Calculated properties

gaseous MnBr(CO)2, name: bromodicarbonylmanganese by ωB97M-V without VV10//ωB97X-D3(BJ) -> net dipole moment 4.17 D
isolated neutral B–Re diatomic system, most stable electronic state found, plus sign indicates excess positive charge on the Re side by scalar-relativistic r2SCAN -> dipole moment at a separation of 0.2 Å 1.08 D, dipole moment at a separation of 0.25 Å 1.28 D, dipole moment at a separation of 0.3 Å 1.46 D, dipole moment at a separation of 0.35 Å 1.49 D, dipole moment at a separation of 0.4 Å 1.44 D, dipole moment at a separation of 0.45 Å 1.48 D
gaseous CoBr2, name: cobalt dibromide by ωB97M-V without VV10//ωB97X-D3(BJ) -> net dipole moment 0.00 D
isolated neutral Ne–Cs diatomic system, most stable electronic state found, plus sign indicates excess positive charge on the Cs side by scalar-relativistic r2SCAN -> dipole moment at a separation of 2 Å -0.33 D, dipole moment at a separation of 2.2 Å -0.63 D, dipole moment at a separation of 2.4 Å -0.85 D, dipole moment at a separation of 2.6 Å -0.99 D, dipole moment at a separation of 2.8 Å -1.06 D, dipole moment at a separation of 3 Å -1.05 D
gaseous Rh(acac)2Cl, acac: acetylacetonate by ωB97X-D3(BJ) -> net dipole moment 1.88 D
isolated neutral Ar–Pb diatomic system, most stable electronic state found, plus sign indicates excess positive charge on the Pb side by scalar-relativistic r2SCAN -> dipole moment at a separation of 1.3 Å -4.18 D, dipole moment at a separation of 1.4 Å -4.52 D, dipole moment at a separation of 1.5 Å -4.63 D, dipole moment at a separation of 1.6 Å -4.56 D, dipole moment at a separation of 1.8 Å -4.08 D, dipole moment at a separation of 2 Å -3.40 D
an isolated pair of neutral Mg and Tl atoms, lowest electronic state found, positive if the Tl end is positive by scalar-relativistic r2SCAN -> dipole moment at a separation of 0.25 Å -4.20 D, dipole moment at a separation of 0.3 Å -4.71 D, dipole moment at a separation of 0.35 Å -2.87 D, dipole moment at a separation of 0.4 Å -0.65 D, dipole moment at a separation of 0.45 Å 0.36 D, dipole moment at a separation of 0.5 Å -0.02 D
gaseous Re(NMe2), name: (dimethylamido)rhenium by ωB97M-V without VV10//ωB97X-D3(BJ) -> net dipole moment 0.81 D
gaseous W(C2HF6P)(CO)5 (C2HF6P has SMILES FC(F)(F)PC(F)(F)F), from the crystal with space group P-1, 2 formula units per primitive cell by rev-vdW-DF2 -> permanent electric dipole moment (μ) 1.69 D, harmonic wavenumber of the lowest-frequency vibrational mode 4 cm^-1, average W–C bond length 2.045 Å, average W–P bond length 2.440 Å
gaseous Si2, name: disilicon by ωB97M-V without VV10//ωB97X-D3(BJ) -> net dipole moment 0.00 D
isolated neutral Ne–Tl diatomic system, most stable electronic state found, plus sign indicates excess positive charge on the Tl side by scalar-relativistic r2SCAN -> dipole moment at a separation of 1.2 Å -4.92 D, dipole moment at a separation of 1.3 Å -4.30 D, dipole moment at a separation of 1.4 Å -3.80 D, dipole moment at a separation of 1.5 Å -3.38 D, dipole moment at a separation of 1.6 Å -2.99 D, dipole moment at a separation of 1.8 Å -2.29 D
gaseous Rh(MeCp)(CO), name: carbonyl(methylcyclopentadienyl)rhodium by ωB97M-V without VV10//ωB97X-D3(BJ) (remark: a ground state's spin is unsure) -> net dipole moment 2.00 D
isolated neutral Zn–I diatomic system, most stable electronic state found, plus sign indicates excess positive charge on the I side by scalar-relativistic r2SCAN -> dipole moment at a separation of 1.3 Å 1.34 D, dipole moment at a separation of 1.4 Å 1.17 D, dipole moment at a separation of 1.5 Å 0.98 D, dipole moment at a separation of 1.6 Å 0.79 D, dipole moment at a separation of 1.8 Å 0.34 D, dipole moment at a separation of 2 Å -0.26 D
gaseous Si(CH3)3(OSi(NH2)3) by ωB97X-D3(BJ) -> net dipole moment 0.87 D
an isolated pair of neutral Zr and Hg atoms, lowest electronic state found, positive if the Hg end is positive by scalar-relativistic r2SCAN -> dipole moment at a separation of 1.4 Å -2.35 D, dipole moment at a separation of 1.5 Å -2.65 D, dipole moment at a separation of 1.6 Å -2.67 D, dipole moment at a separation of 1.8 Å -2.21 D, dipole moment at a separation of 2 Å -1.62 D, dipole moment at a separation of 2.2 Å -1.12 D
gaseous Si(CF3)Cl, name: chloro(trifluoromethyl)silicon by ωB97M-V without VV10//ωB97X-D3(BJ) -> net dipole moment 1.94 D
isolated neutral Li–Lu diatomic system, most stable electronic state found, plus sign indicates excess positive charge on the Lu side by scalar-relativistic r2SCAN -> dipole moment at a separation of 0.9 Å 2.36 D, dipole moment at a separation of 1 Å 2.20 D, dipole moment at a separation of 1.1 Å 1.91 D, dipole moment at a separation of 1.2 Å 1.54 D, dipole moment at a separation of 1.3 Å 1.11 D, dipole moment at a separation of 1.4 Å 0.68 D
gaseous Rh(CH3)(CO)4 by ωB97X-D3(BJ) -> net dipole moment 0.46 D
isolated neutral Fe–W diatomic system, most stable electronic state found, plus sign indicates excess positive charge on the W side by scalar-relativistic r2SCAN -> dipole moment at a separation of 0.3 Å -0.90 D, dipole moment at a separation of 0.35 Å 0.94 D, dipole moment at a separation of 0.4 Å -2.10 D, dipole moment at a separation of 0.45 Å -1.13 D, dipole moment at a separation of 0.5 Å -0.81 D, dipole moment at a separation of 0.6 Å 0.32 D
gaseous BCl2(NSi2H6), NSi2H6: disilylamido by PBE0-D3(BJ) -> permanent electric dipole moment 1.55 D, HOMO level -8.49 eV, calculated frontier orbital energy gap 7.72 eV, ZPE 169.5 kJ mol⁻¹, standard molar entropy S°_m(298 K) 387 J/(mol K), harmonic frequency of the strongest IR band 1342 cm^-1
gaseous Me2NNH2, name: 1,1-dimethylhydrazine by ωB97M-V without VV10//ωB97X-D3(BJ) -> net dipole moment 1.59 D, α_iso (static, electronic) 7.16 Å3
gaseous Co(HCOO)Cp by ωB97X-D3(BJ) -> net dipole moment 0.90 D
gaseous InH2(NEtMe), name: (ethylmethylamido)dihydridoindium by ωB97M-V without VV10//ωB97X-D3(BJ) -> net dipole moment 0.48 D
gaseous MoCp2(OH), name: bis(cyclopentadienyl)(hydroxo)molybdenum by ωB97M-V without VV10//ωB97X-D3(BJ) -> net dipole moment 2.36 D